{"compound": "SiMe3(NHSiMe3) adsorbed on β-Si3N4(0001) with 6.0 F and 6.0 NH per nm²", "system": "coverage 0.67 per nm², intact", "method": "r2SCAN+rVV10", "shortest nonbonded distance from adsorbate H to surface F [Å]": 2.27}
{"compound": "single Ca atom on freestanding 1H-MoS2 monolayer with two adjacent S column vacancies (four S atoms missing)", "system": "at the transition state for passing through", "method": "r2SCAN+rVV10", "deformation energy of the sheet [eV]": 2.42}
{"compound": "decomposition of surface-bound CH3Cl to surface-bound CH3 and chlorine adatom on Rh(111)", "method": "RPBE//rev-vdW-DF2", "remark": "not checked against measurements", "reaction energy (each species adsorbed separately) [eV]": -0.81}
{"compound": "cubic perovskite TiSrO3", "system": "sulfur atom occupying an oxygen lattice site, with the pure elements as reservoirs", "method": "HSE06 hybrid DFT", "remark": "not checked against measurements", "formation energy with Fermi level in mid gap [eV]": 4.31, "most stable charge with Fermi level in mid gap [e]": 0.00, "formation energy with Fermi level at valence band top (charge +4) [eV]": -2.20, "formation energy with Fermi level at valence band top (charge 0) [eV]": 4.31}
{"compound": "one Ti atom on free-standing monolayer 1T-PtS2 with one S vacancy in the upper face", "method": "r2SCAN+rVV10", "remark": "this method missed its lab check; a lower state that displaces an atom of the sheet isn't counted", "binding energy (at its deepest site, against the free atom, positive if bound) [eV]": 5.93, "energy relative to bulk Ti (at its deepest site) [eV]": -1.05}
{"compound": "CHCO adsorbed on O-precovered Ru(0001) with 11.8 O atoms per nm²", "system": "1.02 nm² cell", "method": "RPBE//rev-vdW-DF2", "remark": "the same calculation in rev-vdW-DF2 missed its lab check on clean surfaces; an adsorbed state may be short-lived", "formation energy (against CH4(g), H2O(g) and H2(g)) [eV]": 4.37, "change in adsorption energy from the clean surface (positive if weaker) [eV]": 1.33}
{"compound": "amorphous oxide of Ga and Zn in the atomic ratio 1:2", "system": "O atom (of a hydroxyl; neighbours Ga at 1.86 Å (which has 5 O), Zn at 2.17 Å (4 O), Zn at 2.28 Å (4 O); H at 0.993 Å; 0.99 Å from the defect) at interstitial H (charge -1; as a hydroxyl; nearest metals Ga at 2.4 Å, Zn at 2.5 Å, Zn at 2.5 Å, Zn at 2.6 Å and Zn at 3.0 Å)", "method": "r2SCAN meta-GGA", "remark": "not checked against measurements; a learned potential made the glass; it may ionize in a larger cell; metals trap two of the electrons, and in HSE06 such forms are almost never as stable as charge +1; without the cell's charged background, about 0.2 eV higher per unit of positive charge; with the core hole its sign may differ", "initial-state O 1s binding-energy shift (relative to its element's mean in the defect-free film) [eV]": -0.16, "initial-state O 1s binding-energy shift (relative to the same atom without the defect) [eV]": 0.02}
{"compound": "amorphous In-Ga-Zn oxide (In:Ga:Zn = 1:2:1)", "system": "O atom (neighbours Ga at 1.87 Å (which has 3 O), Zn at 1.96 Å (4 O), Zn at 2.08 Å (4 O), In at 2.18 Å (6 O); 2.85 Å from the defect) at an O vacancy (charge +1; the missing O was bonded to 3 Ga; nearest metals Ga at 1.8 Å, Ga at 1.9 Å, Ga at 2.1 Å, Zn at 2.7 Å and Ga at 3.6 Å)", "method": "r2SCAN meta-GGA", "remark": "a learned potential made the glass; this form is never the stable one in HSE06", "net s spin on the atom (in its PAW sphere) [electrons]": 0.007, "net p spin on the atom (in its PAW sphere) [electrons]": 0.055}
{"compound": "amorphous HfO2 surface bearing 6.7 OH groups per nm²", "system": "reaction O-H* + SiH3Me → O-SiH2Me* + H2 (SiH3Me = methylsilane), 1.19 nm² cell", "method": "ωB97M-V//r2SCAN+rVV10", "remark": "r2SCAN+rVV10 missed its lab check on barriers; one patch of a glass that a learned potential made; other bonds change too", "activation barrier (from the adsorbed state) [eV]": 1.03, "transition-state energy (relative to the separated reactants) [eV]": 0.36}
{"compound": "second transition state in the aqueous cleavage of the Si-O bond of Si(OH)2(O⁻)-OSiH3 (a cluster model of SiO2 in an alkali) by water (helped by H3PO4)", "system": "3 further explicit waters, etchant at 1 mol/L, associative path; at this point: H transfer", "method": "ωB97M-V/SMD//B3LYP-D4", "Si-O Wiberg bond order (bond to the leaving group)": 0.56, "intrinsic atomic orbital charge on the central Si [e]": 1.87, "intrinsic atomic orbital charge on the leaving O [e]": -1.04}
{"compound": "gas-phase ion-pair formation e⁻ + Ti(NMe2)(OH) → Ti(NMe2)⁺ + OH⁻ + e⁻", "method": "B2GP-PLYP-D3(BJ)//ωB97X-D3(BJ)", "remark": "not checked against measurements; an electronic state is unsure", "thermochemical threshold energy at 0 K [eV]": 9.46}
{"compound": "wurtzite ZnO", "space_group": "P63mc", "system": "vacancy of O next to interstitial H, net spin 0 μB at charge +3 and 1 μB at charge +2, in a metastable form at charge +3", "method": "HISS", "remark": "one charge is never the lowest (negative U); the pair isn't bound at some charges; one vibration describes it poorly; such barriers missed their lab check, and real ones can be far lower", "classical capture barrier from the configuration-coordinate curves (hole capture at charge +2) [eV]": 0.06}